Calculated properties

LaCo₂Ga₅ [Immm] | PET-OMat-S (machine-learned potential) (remark: without LO-TO splitting) | highest zone-center phonon: 321 cm⁻¹
TaNb₉ [P4/mmm] | MACE-MPA-0 (machine-learned potential) (remark: without LO-TO splitting) | highest zone-center phonon: 212 cm⁻¹
NbCo2Cu [Fm-3m] | DFT-PBEsol (remark: without LO-TO splitting) | highest zone-center phonon: 251 cm⁻¹
MoPtNi₂ [I-4m2] | EAM (force field) (remark: without LO-TO splitting) | highest zone-center phonon: 254 cm⁻¹
Ti₅Pt₄Pd [P4/mmm] | EAM (force field) (remark: without LO-TO splitting) | highest zone-center phonon: 244 cm⁻¹
Ba₂Sr₄Bi₃O₂ [I4/mmm] | DFT-PBEsol (remark: without LO-TO splitting) | highest zone-center phonon: 301 cm⁻¹
Mn₅Fe₂Ni₃ [Cmmm] | SevenNet-0 (machine-learned potential) (remark: without LO-TO splitting) | highest zone-center phonon: 278 cm⁻¹
Ta2MoGe2Si4 [C2] | DFT-PBEsol (remark: without LO-TO splitting) | highest zone-center phonon: 413 cm⁻¹